Calculations on diffusion of the substitutional Cl–Al-vacancy pair along the Σ3 (112)[11̄0] STGB of CsCl-type NiAl with r2SCAN (remark: not checked against measurements; the defect's lowest form includes an antisite, and might come apart) yield an E_segr vs the same defect in bulk NiAl (<0 = bound) of -1.16 eV.

Calculations on diffusion of the pair of substitutional Cu and a vacancy on Ni sites along the coincidence interface of NiAl(110) with Si-terminated 3C-SiC(111) (10:14 supercell match, relative rotation 10.9°, with the strain (1.4% and -0.6%) applied to SiC) with PBEsol (remark: the same calculation in r2SCAN missed its lab check; an idealized interface) yield an E_segr vs the same defect in bulk NiAl (<0 = bound) of -0.35 eV.